r²SCAN predicts that tetragonal NiZnSi [P42/mmc] has a density of states within about 0.2 eV of the Fermi energy of 0.465 states/eV per atom, an orientationally averaged unscreened plasma frequency of 6.647 eV, a ħω_p,ab of 6.976 eV, an ωp ∥ c of 5.935 eV, an orientation-averaged ρλ product of 8.290 10⁻¹⁶ Ω m² and a resistivity–mean free path product in the basal plane of 8.061 10⁻¹⁶ Ω m².

GGA-PBEsol gives rhombohedral Ba2Mg3Si [R-3m] a density of states within about 0.2 eV of the Fermi energy of 0.666 states/eV per atom, a Hill-averaged shear modulus GH of 19.52 GPa, a Young's modulus (Voigt–Reuss–Hill average) of 48.55 GPa, a C11 of 59.49 GPa, a C12 of 21.94 GPa and a C13 of 17.27 GPa.

DFT-LDA predicts that hexagonal MoPtCu [P-6m2] has a density of states within about 0.2 eV of the Fermi energy of 0.453 states/eV per atom and an average electron speed at the Fermi level of 4.879 10⁵ m/s.

vdW-DF2 predicts that hcp Al [P63/mmc] (+1.6% uniaxial strain along [0001], other dimensions held) has a density of states within about 0.2 eV of the Fermi energy of 0.432 states/eV per atom, an average electron speed at the Fermi level of 15.29 10⁵ m/s and a stress along the uniaxial loading direction (positive for tension) of 1.222 GPa.

GGA-PBEsol predicts that B2 RuAl (-2.4% [001] uniaxial strain) has a density of states within about 0.2 eV of the Fermi energy of 0.763 states/eV per atom, an average electron speed at the Fermi level of 5.740 10⁵ m/s, an orientationally averaged unscreened plasma frequency of 7.967 eV, a ħω_p,ab of 7.924 eV, an ωp ∥ c of 8.052 eV and an orientation-averaged ρλ product of 5.481 10⁻¹⁶ Ω m².

HSE gives B19 VPt [Pmma] (-0.8% [010] uniaxial strain) a density of states within about 0.2 eV of the Fermi energy of 0.740 states/eV per atom, an average electron speed at the Fermi level of 4.230 10⁵ m/s, a ΔE vs. the undeformed cell of 1.465 meV/atom and a stress along the uniaxial loading direction (positive for tension) of -4.136 GPa.

r²SCAN predicts that tetragonal LaIr2Zn2 [I4/mmm] has a density of states within about 0.2 eV of the Fermi energy of 0.405 states/eV per atom, an orientationally averaged unscreened plasma frequency of 4.081 eV, a ħω_p,ab of 3.973 eV, an ωp ∥ c of 4.289 eV, an orientation-averaged ρλ product of 16.57 10⁻¹⁶ Ω m² and a resistivity–mean free path product in the basal plane of 17.54 10⁻¹⁶ Ω m².

r²SCAN gives orthorhombic ZrNb2WP4 [Pmm2] (constrained to the TaNb2WP4 lattice) a density of states within about 0.2 eV of the Fermi energy of 0.329 states/eV per atom.

MS-B86bl gives trigonal In2BP2Sb [P3m1] (remark: doubtful) a density of states within about 0.2 eV of the Fermi energy of 0.160 states/eV per atom.

r²SCAN gives monoclinic Sr6CuN [C2/m] (constrained to the Sr6AuN lattice) a density of states within about 0.2 eV of the Fermi energy of 0.713 states/eV per atom.

TM gives orthorhombic TaNb2Cr2Mo [Cmmm] ((010) biaxial strain, ε = +2.4%) a density of states within about 0.2 eV of the Fermi energy of 0.836 states/eV per atom, a ΔE vs. the undeformed cell of 17.20 meV/atom and a mean in-plane normal stress in the tension-positive convention of 7.311 GPa.

GGA-PBEsol gives monoclinic Ca2AuGa3 [Cm] (-1.6% [001] uniaxial strain) a density of states within about 0.2 eV of the Fermi energy of 0.382 states/eV per atom, a ΔE vs. the undeformed cell of 1.264 meV/atom and a stress along the uniaxial loading direction (positive for tension) of -1.407 GPa.

r²SCAN predicts that hexagonal NbCu2 [P6/mmm] (at p = 12 GPa) has a density of states within about 0.2 eV of the Fermi energy of 0.280 states/eV per atom and an average electron speed at the Fermi level of 5.656 10⁵ m/s.

TASK gives tetragonal Rh2NiSb [I4/mmm] a density of states within about 0.2 eV of the Fermi energy of 0.957 states/eV per atom, an average electron speed at the Fermi level of 2.979 10⁵ m/s, a near-EF spin polarization of -64.78 % and a maximum local spin moment of 0.664 μB.

DFT-LDA predicts that tetragonal Ta2Ti2Ru [I4/mmm] has a density of states within about 0.2 eV of the Fermi energy of 1.279 states/eV per atom.

r²SCAN gives tetragonal Hf2WAu [P4/mmm] a density of states within about 0.2 eV of the Fermi energy of 0.727 states/eV per atom and an average electron speed at the Fermi level of 4.444 10⁵ m/s.